Compound  Space group  System  Method  HSE06 CBO vs. CdTe [eV]  HSE06 VBO for holes coming from CdTe [eV]  Minimum band offset relative to CdTe (HSE06) [eV]
PbGeO3  No. 148  (0001)-oriented surface, against: CdTe  band alignment (HSE06, as a correction to r²SCAN+rVV10)  2.82  -0.53  -0.53
InSnF3  R-3  (0001) surface, against: CdTe  band alignment (HSE06, as a correction to r²SCAN+rVV10)  1.64  -0.49  -0.49